Computed values

1. 2D heterostructure ZrS₂/WS₂: HSE06 with r2SCAN's spin-orbit shift calculated lower sheet's gap 2.04 eV, calculated upper sheet's gap 1.98 eV
2. P63/mmc Hf(10-11) on Pnna BiTaO4(010): r2SCAN+rVV10 (remark: this method failed a lab check: work of separation) work of separation 3.12 J/m²
3. cubic NaI(100)/cubic Ge(100) interface: r2SCAN+rVV10 with HSE06 band edges valence offset (film less substrate) -2.86 eV, conduction offset (film less substrate) 0.935 eV
4. cubic Cu₃VS₄(110) covered by tetragonal CoPt(100): r2SCAN+rVV10 (remark: this method failed a lab check: work of separation) work of separation 1.79 J/m²
5. orthorhombic BiTaO₄(010) covered by cubic Nb(110): r2SCAN+rVV10 (remark: this method failed a lab check: work of separation) work of separation 1.66 J/m²
6. 2D heterostructure ZrSSe/Mo₀.₂₅W₀.₇₅S₂: r2SCAN+rVV10 binding energy 15.9 meV/Å², spacing 3.37 Å, interface dipole 0.0802 eV
7. Fm-3m Ir2P(100) on Fm-3m Al(100): r2SCAN+rVV10 work of separation 6.51 J/m², shortest distance across 2.49 Å, contact potential 0.800 eV
8. tetragonal WO₃(001)/cubic CdO(100) interface: r2SCAN+rVV10 with HSE06 band edges valence offset (film less substrate) -1.20 eV, conduction offset (film less substrate) -0.410 eV